Ca2Pd2Si [Fdd2], Ta substituting for Ca, 1 in 12 by r2SCAN → ΔE_sub 3.41 eV
Pt4NiGa [Cmmm] by BLYP → density of states within about 0.2 eV of the Fermi energy 0.856 states/eV per atom, spin polarization ratio near the Fermi energy -23.09 %, largest on-site spin moment 0.512 μB
CsBr [P63/mmc], (10-10) surface, 12.9 Å film by r2SCAN → valence band maximum below the vacuum level 5.00 eV; vs observed: CsBr (Pm-3m): ionisation energy 7.29 eV (photoelectric threshold)
tetragonal double perovskite Cs2AgAuCl6, Se substitutional on Cl (Se(Cl)) (next to 1 Au), 1/18 substitution by r2SCAN → total magnetic moment per cell 1.001 μB, largest on-site spin moment 0.512 μB
NiCu4 (110) surface [I4/m], 11.9 Å thick film by LDA → work function 4.77 eV
Ti2Bi [I4/mmm] by HISS → density of states within about 0.2 eV of the Fermi energy 0.644 states/eV per atom
SrLa3Rh8 [R3m], neutral missing La atom (V(La)) (next to 1 La, 12 Rh and 3 Sr), 36 atoms per supercell by HISS → density of states within about 0.4 eV of the Fermi energy 0.468 states/eV per atom
TaNbN (10-10) surface [P-3m1], 10.7 Å thick film by r2SCAN → work function 3.85 eV
Pt2Ag3 (110) surface [P42/m], 8.9 Å thick film by HSE06 → work function 4.67 eV
TaPt [Pmma], (110) surface, 8.7 Å film by PET-OMat-S (machine-learned potential) → E_surf 2.47 J m-2
K2PdTe2 [C2/m], neutral He interstitial (He(i)), 35 atoms per supercell by r2SCAN → maximum atomic displacement in the host lattice 0.199 Å
ZrMo4, (100) thin film, roughly 7 Å in thickness, a {210} face of the cubic parent, outermost molybdenum substituted with niobium by HSE12s+SOC (remark: doubtful) → density of states within about 0.2 eV of the Fermi energy 0.781 states/eV per atom
MoCuAl4 [I4/mmm], neutral missing Mo atom (V(Mo)), 24-atom supercell, referenced to the pure elements by r²SCAN+D3(BJ) → energy of formation 3.90 eV
ordered Hf0.75Zr0.25Se0.75Te1.25 [P3m1], neutral missing Se atom (V(Se)) (site 1 of 3), 48 atoms per supercell by r²SCAN+D3(BJ) → avg. 1NN radial relaxation around the defect (+ outward, − inward) 0.036 Å, maximum atomic displacement in the host lattice 0.050 Å
Sr2PbSnO [P4/mmm] by r²SCAN+rVV10 (remark: doubtful: it includes the strain energy of another functional's geometry) → heat of formation -1.37 eV atom⁻¹
ZrTe5 (zirconium pentatelluride) [Cmcm] by r²SCAN+rVV10 → atomic volume 34.1 Å³ per atom
ordered Ga0.875Al0.125Te0.375Se0.625 [P3m1], Cl substitutional on Se (Cl(Se)) (site 4 of 5), 20% Cl-doped by r²SCAN+D3(BJ) → unit-cell parameter a 3.890 Å, length of lattice vector c 32.59 Å, relative change in mean atomic volume -1.050 %
CsAcS2 (11-20) surface [R3m], 8.8 Å thick film by mBEEF → valence band maximum below the vacuum level 4.37 eV
InGa5Se5S [Cm], two-dimensional crystal, 1L by PET-MAD-S 1.6+D3(BJ) (machine-learned potential) → heat of formation -0.64 eV atom⁻¹
LaAgF4 [P4/mmm] by PBEsol → me* 0.56 m₀
SnGeTe3 [P-31m], sheet, 1 layer by r²SCAN+rVV10 → energy of cleavage 0.33 J m-2
ordered In0.75Al0.25As0.25Sb0.75 [P3m1], P substitutional on As (P(As)), 1/4 substitution by HSE06 → density of states within about 0.4 eV of the Fermi energy 0.037 states/eV per atom
PtCdAg3 [Cm] by WC → density of states within about 0.4 eV of the Fermi energy 0.302 states/eV per atom
TaNbO5 [Cm] by LDA (remark: doubtful: it includes the strain energy of another functional's geometry) → enthalpy of mixing ΔH_mix from the C2/m end members Ta2O5 and Nb2O5 3.144 meV/atom